Compound, Symmetry, Case, Method, Remark, Result
CB4Cl6O, R3m, -, HSE06+D3(BJ), -, lowest optical phonon at the zone centre (negative if imaginary) 30.94 cm⁻¹
Ag-Zn compound Ag5Zn, Pmmm, -, MACE-MPA-0 (machine-learned potential), -, lowest optical phonon at the zone centre (negative if imaginary) 37.96 cm⁻¹
YIn2GaN4, Pm, -, GGA-PBEsol, -, transverse speed of sound in a polycrystal 2.761 km/s; elastic Debye temperature 375.6 K
PbGe2Te3, Cm, -1% biaxial strain in the (001) plane, GGA-PBEsol, -, lowest optical phonon at the zone centre (negative if imaginary) 31.78 cm⁻¹
HfZrCu, P4/mmm, on the lattice of HfTiCu, r2SCAN+rVV10, -, density of states within about 0.2 eV of the Fermi level 0.460 states/eV per atom
CdAlGaSe3Te, P1, +1.5% biaxial strain in the (100) plane, r²SCAN, -, lattice constant a 5.824 Å; lattice constant b 6.070 Å; lattice constant c 6.952 Å; density 4.796 g/cm³; mean distance to the nearest neighbour 2.484 Å; shortest distance from Ga to its first shell of neighbours 2.437 Å
antiperovskite Sr3SnO, -, -, r²SCAN, -, volume 27.3 Å³ per atom
vanadium platinum silicide VPtSi, P63/mmc, -, LDA, -, density of states within about 0.2 eV of the Fermi level 1.046 states/eV per atom; spin polarisation near the Fermi level 2.62 %; largest spin moment on one atom 0.052 μB
Hg2TiSe2S2, Fmm2, -, GGA-PBEsol, without LO-TO splitting, top optical phonon 407 cm⁻¹
Mg2ZnCdSe4, Cm, -, HISS, -, computed band gap 3.01 eV
calcium ruthenium phosphide CaRu2P2, I4/mmm, on the lattice of CaCo2P2, r2SCAN+rVV10, -, computed band gap 0.00 eV
K5CuO2Te, P4/mmm, -, PET-MAD-S 1.6 (machine-learned potential), -, lowest optical phonon at the zone centre (negative if imaginary) 67.38 cm⁻¹; mean lattice thermal conductivity at 300 K 1.440 W/(m K); lattice thermal conductivity across the c axis at 300 K 1.475 W/(m K); lattice thermal conductivity along the c axis at 300 K 1.372 W/(m K); mean lattice thermal conductivity at 300 K with a single isotope of each element 1.449 W/(m K)